intermetallic HfIn2 in P4/mmm, neutral interstitial Hf (Hf_{i}), 24-atom supercell by r2SCAN+D3(BJ) → N(E) within ~0.4 eV of E_F 0.578 states/eV per atom
intermetallic La3Ga in P63/mmc by HSE → N(E) within ~0.4 eV of E_F 0.844 states/eV per atom
intermetallic YIn3 in C2/m by HSE → N(E) within ~0.4 eV of E_F 0.358 states/eV per atom
intermetallic Sr3PtSn3 in P-1, La-for-Sr substitution (LaSr) (15-fold site), 1 of 12 replaced by HSE (remark: doubtful: the average over energy may be far from the value at the Fermi level itself, and can even change the other way) → N(E) within ~0.4 eV of E_F 0.321 states/eV per atom
BP2Ti6 in P-62m, neutral P vacancy (VP), 27-atom supercell by r2SCAN+D3(BJ)-ATM → N(E) within ~0.4 eV of E_F 0.584 states/eV per atom
Zr5TiPd10 in I4mm by HSE → N(E) within ~0.4 eV of E_F 0.440 states/eV per atom
La2Pd4BiSb3 in P-4m2 by optPBE-vdW → N(E) within ~0.4 eV of E_F 0.444 states/eV per atom
rhodium palladium telluride RhPd3Te6 in R3 by optB88-vdW → N(E) within ~0.4 eV of E_F 0.551 states/eV per atom
intermetallic Ba4SrGaAl5 in P-6m2 by GGA-PBEsol → N(E) within ~0.4 eV of E_F 0.696 states/eV per atom
S5SeSn4Te2 in Pm, O-for-S substitution (OS) (site 3 of 5), 1 of 10 replaced by rev-vdW-DF2 → N(E) within ~0.4 eV of E_F 0.246 states/eV per atom
AsC2Ti3 in P63/mmc, neutral interstitial As (As_{i}), 48-atom supercell by GGA-PBEsol → N(E) within ~0.4 eV of E_F 0.389 states/eV per atom
BN2Ti4 in Cmcm, neutral B vacancy (VB), 42-atom supercell by HSEsol → N(E) within ~0.4 eV of E_F 0.325 states/eV per atom
MgRh6Si4 in P-6m2, neutral Si-on-Rh antisite (5-fold site), 33-atom cell by HSE → N(E) within ~0.4 eV of E_F 0.251 states/eV per atom
PuZn2 in Fd-3m, W substituting for Pu, 1 in 8 by r2SCAN+SOC → N(E) within ~0.4 eV of E_F 1.052 states/eV per atom, net spin magnetisation per cell 37.29 μB, maximum atom-resolved spin moment 5.152 μB, maximum absolute m_orb over all atomic sites 1.473 μB
intermetallic Sc2NiAl8 in P4/mmm, Ti-for-Sc substitution (TiSc), 1 of 8 replaced by r2SCAN+SOC → N(E) within ~0.4 eV of E_F 0.312 states/eV per atom
AlB2-type ScZn2, neutral Zn vacancy (VZn), 36-atom supercell by DFT-LDA → N(E) within ~0.4 eV of E_F 0.723 states/eV per atom
NbSe6Te2W3 in P3m1 by r²SCAN → N(E) within ~0.4 eV of E_F 0.242 states/eV per atom
intermetallic Y2Cd2AlGa in Amm2 by r²SCAN → N(E) within ~0.4 eV of E_F 0.530 states/eV per atom, ΔH_mix relative to YCdAl (P63/mmc) and YCdGa (P63/mmc) 1.759 meV/atom
intermetallic Y6PdBi2 in P31m, neutral Bi vacancy (VBi), 27-atom supercell by HISS → N(E) within ~0.4 eV of E_F 0.898 states/eV per atom
platinum palladium aluminum germanide PtPd3Al3Ge in R3, In-for-Pd substitution (InPd), 1 of 12 replaced by r²SCAN → N(E) within ~0.4 eV of E_F 0.293 states/eV per atom
platinum titanium niobium sulfide PtTiNb2S8 in P3m1, neutral interstitial O (O_{i}), 36-atom supercell by rVV10 → N(E) within ~0.4 eV of E_F 0.391 states/eV per atom
intermetallic NbCo2Ga in Fm-3m by GGA-PBEsol → N(E) within ~0.4 eV of E_F 0.525 states/eV per atom, degree of spin polarisation around E_F 7.54 %, maximum atom-resolved spin moment 0.986 μB, MAE per atom (> 0 for easy axis) 0.000 meV/atom, MCA energy density (+ easy axis, − easy plane) 0.000 MJ/m³, orbital magnetic moment of the most magnetic element 0.035 μB
intermetallic Pt9ZnSn2 in P4/mmm by GGA-PBEsol → N(E) within ~0.4 eV of E_F 0.533 states/eV per atom
intermetallic Sc3ZrSn2 in P-4m2, neutral Sc-on-Zr antisite (ScZr), 24-atom supercell by vdW-DF-C09 → N(E) within ~0.4 eV of E_F 0.891 states/eV per atom
MnPdNiGa in I-4m2, Si substituting for Ga, 12.5% Si by r²SCAN → N(E) within ~0.4 eV of E_F 0.390 states/eV per atom, degree of spin polarisation around E_F -4.42 %, net spin magnetisation per cell 36.12 μB, maximum atom-resolved spin moment 3.954 μB
CGe3Si4 in P-4m2 by rVV10 → N(E) within ~0.4 eV of E_F 0.090 states/eV per atom
CO4Ti8 in P-4m2, N-for-O substitution (NO) (site 2 of 3), 1 of 8 replaced by DFT-LDA → N(E) within ~0.4 eV of E_F 0.677 states/eV per atom
yttrium ruthenium rhodium carbide YRuRh2C in P4/mmm, neutral Rh vacancy (VRh), 30-atom supercell by r²SCAN → N(E) within ~0.4 eV of E_F 0.486 states/eV per atom
lanthanum tin antimonide La4SnSb2 in I-42d by HSEsol → N(E) within ~0.4 eV of E_F 0.778 states/eV per atom
lanthanum rhodium indium silicide La3RhIn3Si2 in P31m, Pb-for-In substitution (PbIn), 1 of 9 replaced by GGA-PBEsol → N(E) within ~0.4 eV of E_F 0.473 states/eV per atom
intermetallic ZrIrSn in P-62c, Ga-for-Sn substitution (GaSn), 1 of 12 replaced by GGA-PBEsol → N(E) within ~0.4 eV of E_F 0.382 states/eV per atom
D019 InTi3 in P63/mmc by GGA-PBEsol → N(E) within ~0.4 eV of E_F 1.247 states/eV per atom